Simulation summary

DFT-r2SCAN predicts that Mo3GaC2 (P63/mmc) (no spin) has a D_calc of 8.73 g/cm^3, a cohesive energy per atom of 5.92 eV/atom and a Fermi-level density of states of 0.405 per eV per atom. r²SCAN+U predicts that LaCoInO5 (P-1) has a D_calc of 6.81 g/cm^3 and a signed distance to the hull of all other phases (positive above) of 118 meV per atom. DFT-r2SCAN gives AlMo4N8 (P-1) (no spin) a D_calc of 3.30 g/cm^3 and a cohesive energy per atom of 5.43 eV/atom. DFT-r2SCAN gives Mo4B (P4/mbm) a D_calc of 9.64 g/cm^3, a signed distance to the hull of all other phases (positive above) of 95 meV per atom, a cohesive energy per atom of 5.86 eV/atom and a Fermi-level density of states of 0.56 per eV per atom. DFT-r2SCAN predicts that LiCu2NbS4 (I-4) has a D_calc of 3.38 g/cm^3, a signed distance to the hull of all other phases (positive above) of 31 meV per atom and a cohesive energy per atom of 4.35 eV/atom. r²SCAN+rVV10 gives TbInSiO5 (C2/c) a D_calc of 6.21 g/cm^3 and a signed distance to the hull of all other phases (positive above) of 13 meV per atom. DFT-r2SCAN gives Sr5PtC2S2 (Cmcm) a D_calc of 4.37 g/cm^3, a signed distance to the hull of all other phases (positive above) of 70 meV per atom, a cohesive energy per atom of 4.76 eV/atom and a Fermi-level density of states of 0.24 per eV per atom. r²SCAN+rVV10 gives Sc3AsSe6 (P-1) a D_calc of 4.64 g/cm^3, a signed distance to the hull of all other phases (positive above) of 5 meV per atom and a cohesive energy per atom of 4.70 eV/atom.